Calculated properties

Ni2GeSi (space group P21/m) / SevenNet-l3i5 (machine-learned potential) / lowest optical-branch frequency at the BZ center (negative for an imaginary mode) 112.0 cm⁻¹
Hf2SSe3 (space group P-3m1) / PET-OMat-S+D3(BJ) (machine-learned potential) / lowest optical-branch frequency at the BZ center (negative for an imaginary mode) 60.32 cm⁻¹
MgHgZnTe3 (space group P3m1) / PBE / lowest optical-branch frequency at the BZ center (negative for an imaginary mode) 23.34 cm⁻¹
CrMnTe2 (space group R3m) / MACE-MPA-0 (machine-learned potential) / lowest optical-branch frequency at the BZ center (negative for an imaginary mode) 32.32 cm⁻¹
GaAlB2N4 (space group P3m1) / PET-MAD-S 1.6 (machine-learned potential) / lowest optical-branch frequency at the BZ center (negative for an imaginary mode) 135.0 cm⁻¹
NiSiAs (space group F-43m) / LDA / lowest optical-branch frequency at the BZ center (negative for an imaginary mode) 190.5 cm⁻¹
CoAgAl2 (space group P4/mmm) / PET-OMat-S (machine-learned potential) / lowest optical-branch frequency at the BZ center (negative for an imaginary mode) 81.31 cm⁻¹
HfWN2 (space group P-6m2) / LDA / lowest optical-branch frequency at the BZ center (negative for an imaginary mode) 134.1 cm⁻¹